First-principles data

Task: estimate the LAK result for monoclinic NiP2.
Answer: calculated energy gap 0.7 eV
In experiments on NiP2 (C2/c), the optical gap is 0.73 eV (300 K, direct).